Computed values

crystal	case	theory	remark	free-surface minus interface segregation energy per solute atom (Rice-Wang, negative = embrittling), with the most stable site on either fracture surface [eV]
Nb at the Σ11 (332) symmetric tilt grain boundary about [1-10] in bcc Mo	areal solute density 1/0.93 nm⁻²	DFT-PBEsol	only its sign in r2SCAN was checked against measurements	-0.02